Computed values

When monoclinic KHfO3 (space group C2/m) is calculated with vdW-DF-cx, the mean atomic volume is 14.1 Å³ per atom.

We ran vdW-DF-C09 on rhombohedral Hg2Zn3SSe4 (space group R3m) ((11-20) in-plane biaxial strain of +3.6%) and found that its strain energy is 17.52 meV atom⁻¹ and its mean biaxial stress (tension positive) is 3.327 GPa.

We ran DFT-r2SCAN on monoclinic In2AlGaS4 (space group Cm) and found that its m_e* is 0.30 m_0.

We ran MS-PBEl on monoclinic VMoSi3Ge (space group Cm) and found that its average DOS within approximately ±0.4 eV of the Fermi level is 0.335 states/eV per atom.

When trigonal TiWTaC3 (space group P3m1) is calculated with DFT-PBEsol (remark: without LO-TO splitting), the highest phonon wavenumber at q = 0 (without LO–TO splitting) is 670 cm⁻¹.

When tetragonal Ru2GeZn (space group P4/mmm) is calculated with DFT-r2SCAN, the room-temperature resistivity is 16.7 μΩ-cm.

When Li3Sb (space group Immm) is calculated with DFT-PBEsol (remark: doubtful), the directional harmonic mean hole mass ⟨1/m_h*⟩⁻¹ is 0.276 m_0.

We ran DFT-r2SCAN on tetragonal BaSrTa2O6 (space group P4/mmm) (sheared by +1.2% between the [001] and [110] axes) and found that its electron-phonon coupling constant λ is 0.237 and its electronic MFP λ_e (T = 300 K) is 15.50 nm.

We ran BEEF-vdW on monoclinic NiNb (space group P2_1/m) (with the lattice vectors of NiHf) (remark: without LO-TO splitting) and found that its highest phonon wavenumber at q = 0 (without LO–TO splitting) is 220 cm⁻¹.

We ran DFT-HSE06 on tetragonal Al3ZnIn2 (space group P4/mmm) and found that its mean atomic volume is 19.7 Å³ per atom.

We ran r2SCAN+rVV10 on GeAs4STe6 (space group P-3m1) and found that its minimum optical phonon frequency ω_min at the Γ point (imaginary modes negative) is -47.02 cm⁻¹.

When YAgZn (space group P-6m2) is calculated with DFT-HSE06 (remark: doubtful: it includes the strain energy of another functional's geometry), the E_form is -0.34 eV/atom.

When half-Heusler TiPtGe (pressurized to 12 GPa) is calculated with MS2, the calculated band gap E_g is 1.16 eV.

When cubic RbNa2As (space group Fm-3m) is calculated with PET-MAD-S 1.6 (machine-learned potential), the mean atomic volume is 26.5 Å³ per atom.

We ran BLYP on hexagonal Hf2Ti2Al3 (space group P6/mmm) and found that its E_form is -0.25 eV/atom.

When orthorhombic Y2Ir2Cd (space group Immm) is calculated with LAK (remark: doubtful: it includes the strain energy of another functional's geometry), the E_form is -0.78 eV/atom.